Computed values

Formula, Space group, Functional, Result
MgHgSe2, No. 115, HSE06 hybrid DFT, calculated band gap 1.51 eV
orthorhombic CaHfO3, Pnma, r2SCAN meta-GGA, "density-of-states mass of the electrons 0.92 mₑ; density-of-states mass of the holes 2.19 mₑ; electrons' least distance to the next band, among the states near their edge 0.10 eV; electron mass in the lightest direction 0.71 mₑ; electron mass in the heaviest direction 1.31 mₑ; distance from the electrons' edge to the other spin's 0.00 eV"